Computed values

| formula | symmetry | case | method | remark | result |
|---|---|---|---|---|---|
| the aqueous cleavage of the Si-Si bond of Si(NH2)3-SiH3 (a cluster model of silicon-rich nitride) by OH⁻ | - | 3 further explicit waters, etchant at 1 mol/L, associative path | PBE0-D3(BJ)/SMD//B3LYP-D4 | this method missed its lab check | Gibbs energy barrier at 25 °C (largest rise from the reactants or any minimum reached first) 61.8 kJ/mol; log10 of the Eyring rate per bond in s⁻¹ (25 °C, 1 mol/L of etchant) 2.0 |
| monoclinic ZrO2 | - | Nb–N complex (NbZr–NO), charge 0, on the O site with 4 Zr at 2.15 to 2.27 Å, atom: Nb with 1 N at 1.95 Å and 6 O at 1.97 to 2.26 Å, part of the defect | PBEsol ΔSCF on r²SCAN geometries | such values missed their lab check, which had only other elements | core-level Nb 3d binding-energy shift (relative to Nb on Zr's site at charge +1) -0.85 eV |
| the aqueous conversion of [CeF3(OH)(H2O)2]⁻ (roughly octahedral, doublet) to [CeF3(OH)(H2O)]⁻ (trigonal bipyramidal, doublet) | - | balanced by liquid water | PBE0-D3(BJ)/SMD//B3LYP-D4 with no outer waters | not checked against measurements | standard Gibbs energy change at 25 °C -5.6 kJ/mol |
| the aqueous cleavage of the Zr-O bond of Zr(OH)3-OZr(OH)3 (a cluster model of ZrO2) by oxalic acid | - | 3 further explicit waters, etchant at 1 mol/L, a path on which the metal first binds the new group | ωB97M-V/C-PCM//B3LYP-D4 | this method missed its lab check; the change with temperature is unreliable; the metal has fewer neighbors than in many solids, so may react far more easily than its film; the metal may hold too few waters; ωB97M-V's barriers on metals are below measured ones; forms with a further bridge, which can be much lower, were left out | log10 of the Eyring rate per bond in s⁻¹ (80 °C, 1 mol/L of etchant) 3.8 |
| clean GaAs(001) β2(2×4) | - | reaction Sb(CH3)3(g) → Sb(CH3)2* + CH3* (dissociative adsorption) at the two atoms of one dimer (bare As and bare As), the dimer is a top one, 2.55 nm² cell | rev-vdW-DF2//r²SCAN+rVV10 | not checked against measurements; the adsorbed state is at another site | adsorption energy before reaction (negative if bound) -0.99 eV |
| decomposition of *CHC to *CH and *C on N-modified Ir(111) (N adatom coverage 5.8 nm⁻²) | - | 1.03 nm² cell | r²SCAN+rVV10//rev-vdW-DF2 | not checked against measurements; the layer rearranges into a higher form than its reference, and a lower one may exist | reaction energy (each species adsorbed separately) 0.01 eV |
| amorphous mixed oxide of indium, gallium and zinc in the atomic proportions 1:1:2 | - | H atom (neighbours Zn at 1.64 Å (which has 4 O), Zn at 1.79 Å (3 O); nearest O at 2.58 and 2.73 Å) at an O vacancy holding one H (charge -1; as H on metal; the missing O was bonded to 1 In and 3 Zn; nearest metals Zn at 1.7 Å, In at 1.8 Å, Zn at 2.2 Å, Zn at 2.5 Å and Zn at 3.5 Å) | HSE06 on r²SCAN geometries | such values missed their lab check, which had only other elements; a learned potential made the glass; it may ionize in a larger cell; metals trap two of the electrons, and in HSE06 such forms are almost never as stable as charge +1 | quadrupole coupling C_Q of ²H 0.072 MHz; field-gradient asymmetry η 0.06 |
| HfO2 on SiO2/Si(110) | - | Hf atom (bonded to 6 O at 2.03 to 2.27 Å; 2.2 Å from the defect's centre; 3.2 Å into the amorphous HfO2 from the SiO2/HfO2 interface nearest the channel's upper face) at an O vacancy (charge +2; 2.9 Å into the amorphous HfO2 from the SiO2/HfO2 interface nearest the channel's upper face) in a stack | HSE06 ΔSCF | atoms' shifts narrowly missed their lab check; one small model of the interface; atoms move off their sites; the defect has rebonded away from its first site; without the defect, a final state kept from drawing electrons into an empty level; a final state kept from drawing electrons into an empty level; the frozen core made Hf's shifts 21% too large in test molecules | core-level Hf 4f binding-energy shift (relative to the same atom without the defect) 0.73 eV |
| (001) facet of monoclinic-phase HfO2, fluorinated to 7.6 bridging F per nm² | - | surface Hf atom (bonded to 4 O and 2 F, and to F of the adsorbate; 1.1 Å below the adsorbate-free surface's top heavy atom; one of 2 alike) beside reacted SiF4 (split into F3Si (on Hf and O) and F (on Hf)), coverage 0.95 per nm² | HSE06 ΔSCF on r²SCAN+rVV10 geometries | its lab check passed, but had no case like this; one of several forms of this termination; the surface is metastable, as it has a lower form; other products may be lower; less sure for a transition metal in a compound | core-level Hf 4f7/2 binding-energy shift (relative to the substrate's own line) 0.27 eV |
| the gas-phase protolysis Ga(C2H5)3 + PH3 → Ga(C2H5)2(PH2) + C2H6 | - | - | ωB97M-V//ωB97X-D3(BJ) | - | Eckart tunneling factor at the highest transition state (100 °C) 4; Eckart tunneling factor at the highest transition state (200 °C) 2.2; Eckart tunneling factor at the highest transition state (300 °C) 1.7; Eckart tunneling factor at the highest transition state (400 °C) 1.4 |
| single Ti adatom at a close-packed step of W(110) | - | - | transition-state theory on r²SCAN+rVV10 | this method missed its lab check on barriers; the slab's magnetism may be an artefact | rate per path of hopping along the step's foot (25 °C) 370 s⁻¹; rate per path of hopping along the step's foot (100 °C) 37000 s⁻¹; rate per path of hopping along the step's foot (250 °C) 7.1e+06 s⁻¹; rate per path of hopping along the step's foot (400 °C) 1.3e+08 s⁻¹ |
| VSi2 | P6222 | Br migration by the interstitial mechanism, at rest Br takes a site of Si and pushes that atom out, in the slowest direction, along [001] | r²SCAN + harmonic transition-state theory | not checked against measurements; the lowest interstitial has a host atom off its site, which may take a high barrier to reach; in the undisturbed crystal it would dissolve less, bind to vacancies much more strongly and perhaps move faster; the small cell strains the saddle, raising its energy; most of the impurity would be trapped at vacancies, so a measured diffusivity would be lower | log10 of the diffusivity in m²/s (100 °C) -32.9; log10 of the diffusivity in m²/s (400 °C) -21.7; log10 of the diffusivity in m²/s (800 °C) -16.5; activation energy of diffusion (Arrhenius slope at 400 °C) 1.86 eV; log10 of the diffusion prefactor D0 in m²/s (400 °C) -7.8 |